Crystal & Space group & System & Functional & Remark & Result \\
\hline
Si(110) slab with a single H atom adsorbed on every top-layer atom & - & band of the Si-H stretch of SiH bonded to three Si (the higher in wavenumber of 2 such; one mode per cell) at the reacting site after the step Si-H* + SiMe3(NMe2) → Si-SiMe3* + HNMe2, simulation cell of 1.3 nm² & PBEsol & the product may have lower forms & harmonic wavenumber 2136 cm-1 \\
amorphous SiO$_{2}$ surface carrying 4.1 × 10¹⁴ OH/cm² & - & band of the antisymmetric Si-O stretch of O bonded to two Si (one mode per cell) at the reacting site after the step O-H* + SiMe3(OEt) → O-SiMe3* + EtOH, simulation cell of 1.5 nm² & PBEsol & such values missed their lab check in r2SCAN+rVV10; one small patch, and a learned potential made the glass; the product may have lower forms & harmonic wavenumber 1014 cm-1 \\
monoclinic hafnium oxide & P2$_{1}$/c & H in an interstitial position (H$_{i}$), charge +1, C1 symmetry, local vibrational mode: the 2nd highest of 2, a bend or wag of H across its bond to O & HSE06 at r²SCAN's lattice & - & harmonic wavenumber 983 cm-1 \\
β-Si3N4(0001) with 6.0 NH2 and 6.0 NH per nm² & - & band of the wag of NH2 bonded to Hf and Si (one mode per cell) at the reacting site after the step N-H* + Hf(NEtMe)4 → N-Hf(NEtMe)3* + HNEtMe, 1.5 nm² cell & r²SCAN+rVV10 & such values missed their lab check in r2SCAN+rVV10; the product may have lower forms & harmonic wavenumber 834 cm-1 \\
4H-silicon carbide & - & C–O defect pair (C$_{i}$–O$_{i}$), 4H polytype, charge +2, Cs symmetry, local vibrational mode: the 2nd highest of 6 found about its light atoms & r2SCAN & further local modes may be missing & harmonic wavenumber 1103 cm-1; harmonic wavenumber (¹³C in place of ¹²C at the defect's C) 1085 cm-1; harmonic wavenumber (¹⁸O in place of ¹⁶O at the defect's O) 1101 cm-1; harmonic wavenumber (¹³C in place of ¹²C at a C 1.43 Å from the defect's C) 1086 cm-1 \\
hydroxylated α-Al2O3(0001), with 15.3 bridging OH per nm² & - & band of the O-H stretch of OH bonded to two Al (the higher in wavenumber of 2 such; 3 modes per cell) at the reacting site before the step O-H* + SiCl4 → O-SiCl3* + HCl, 1.4 nm² cell & r²SCAN+rVV10 & such values missed their lab check in r2SCAN+rVV10 & harmonic wavenumber (intensity-weighted mean) 3865 cm-1; anharmonic wavenumber (Morse estimate) 3678 cm-1; harmonic wavenumber with D in place of H 2813 cm-1 \\